DFT results

formula & space group & method & remark & formation energy from the elements [eV per atom] \\
\hline
rhombohedral Sc$_2$SeP & R$\bar{3}$m & AM05 & - & -1.66 \\
monoclinic TaNb$_2$Mo$_3$Al$_2$ & C2 & N12 & - & -0.28 \\
cubic MgYPdRh & F$\bar{4}$3m & DFT-PBEsol & - & -0.70 \\
monoclinic CaThBr$_6$ & C2/m & optB86b-vdW & doubtful: it includes the strain energy of another functional's geometry & -2.14 \\
rhombohedral CaCu$_2$Sn & R$\bar{3}$m & PET-MAD-S 1.6 (machine-learned potential) & - & -0.27 \\
monoclinic SrPb$_5$Se$_6$ & C2/m & r²SCAN+SOC & - & -0.86 \\
orthorhombic Ti$_3$Nb & Cmcm & PET-OMAD-S (machine-learned potential) & - & 0.05 \\
K2SeSO5 & P1 & DFT-HSE06 & - & -1.41 \\
orthorhombic Ga$_3$In$_2$As$_4$Sb & Imm2 & DFT-r2SCAN & - & -0.35 \\
tetragonal La$_2$Ag & I4/mmm & DFT-PBEsol & - & -0.14 \\
orthorhombic Ta$_7$Cr & Cmmm & SevenNet-l3i5 (machine-learned potential) & - & 0.04 \\
triclinic Ag$_2$Zn$_2$AlGaS$_6$ & P1 & DFT-r2SCAN & - & -0.84 \\